Simulation summary

1. wurtzite GaN in P63mc, Li on Ga's site next to interstitial Be, net spin 1 μB at charge +1 and 0 μB at charge 0: DD-r²SCAN (remark: it has rearranged away from the named sites; the same atoms are lower as another defect; such values missed their lab check) photon energy of vertical emission on electron capture at charge +1, if radiative 2.44 eV, vertical valence-band-to-defect transition energy, initial charge +1 1.25 eV
2. amorphous HfO2 on amorphous Al2O3, Al atom (bonded to 3 O at 1.76 to 1.80 Å and 1 Al at 2.72 Å; 1.6 Å from the defect's centre; 3.1 Å into the amorphous Al2O3 from the interface) at an O vacancy (charge 0; 3.1 Å into the amorphous Al2O3 from the interface) in a stack: r²SCAN ΔSCF on HSE06 geometries (remark: atoms' shifts narrowly missed their lab check; one small model of the interface; the frozen core made Al's shifts 12% off in test molecules) aluminum 2p binding energy minus its average over the interior of the amorphous Al2O3 lacking the defect -0.62 eV
3. the aqueous cleavage of the Si-N bond of Si(NH2)3-NHSiH3 (a cluster model of silicon nitride) by HF with H3PO4, 3 further explicit waters, etchant at 1 mol/L, its parts already together, an alternative to the lowest path found, associative path: LC-ωPBE-D3(BJ)/SMD//B3LYP-D4 (remark: this method missed its lab check; the vibrations don't confirm a saddle; ωB97M-V's Si-N barriers are far below those from measured etch rates) ΔG‡ at 25 °C (maximum rise in G from the reactants or any prior minimum) 49.6 kJ/mol
4. bare Cu(100), intact adsorbed O3, coverage 0.99 per nm²: r²SCAN on r²SCAN+rVV10 geometries (remark: at best metastable, as a reacted form is lower) post-adsorption work function φ 5.14 eV
5. rhombohedral lanthanum aluminium oxide in R-3c, B_O, optimal growth conditions for doping, B at -0.6 eV and O at -5.63 eV on a chemical-potential scale where the pure elements are 0: r²SCAN with HSE06 band edges (remark: not checked against measurements) energy of formation for net charge +4 with the electron chemical potential at the VBM -7.88 eV, energy of formation for net charge +3 with the electron chemical potential at the VBM -5.37 eV, energy of formation for net charge +2 with the electron chemical potential at the VBM -2.04 eV, energy of formation for net charge +1 with the electron chemical potential at the VBM 1.66 eV, energy of formation for net charge 0 with the electron chemical potential at the VBM 5.36 eV, energy of formation for net charge -1 with the electron chemical potential at the VBM 8.94 eV
6. the reaction SiI* → I* + Si* on Co/Si-terminated CoSi2(110): rev-vdW-DF2 length of the breaking Si-I bond in the transition state 3.06 Å, modulus of the imaginary harmonic frequency of the transition structure on a rigid slab 29 cm⁻¹, transition-state net Bader charge of the adsorbate -0.03 e, ΔE_ZPE‡ for the forward reaction -0.02 eV
7. bare tetragonal SrTiO3(001), SrO-ended, recoil ejection of Sr from the surface, 11.77 eV Sr recoil perpendicular to and away from the surface, site 0.19 Å below the outermost atom, 8 Sr–O surface bonds, cell area 1.21 nm², 0 K, one run: r²SCAN molecular dynamics magnetic moment from the spin density inside the Sr's atomic spheres at a simulation time of 102.47 fs 0.08 μ_B, magnetic moment from the spin density inside the Sr's atomic spheres at a simulation time of 132.47 fs 0.07 μ_B, magnetic moment from the spin density inside the Sr's atomic spheres at a simulation time of 171.47 fs 0.03 μ_B
8. H interstitial in 1:1:1 (In:Ga:Mg) amorphous In-Ga-Mg oxide, averaged over samples, E_F at the CBM, relative to ½H2: DD-PBE0 (remark: a learned potential made the glass; not checked against measurements) formation energy E^f[X^q] of the lowest-energy site, q = +1 -0.31 eV, minimum E_form over sites (q = -1, non-hydride structures omitted at q = -1) -0.08 eV